Computed values

PBEsol interface lineup with HSE06 bulk band edges including spin-orbit coupling predicts that the NiSi2–Si junction (A orientation, doping density 3 × 10²⁰ cm⁻³, P fraction 1/3 in plane 0) has a Schottky barrier height for electrons of 0.411 eV.